Simulation summary

According to rev-vdW-DF2, CH2CCHC/Ru(10-11) has a shortest C–Ru bond length between adsorbate and surface of 2.08 Å, a d_max(C-C) within the adsorbate of 1.46 Å and a C-H bond length of the adsorbed species of 1.10 Å.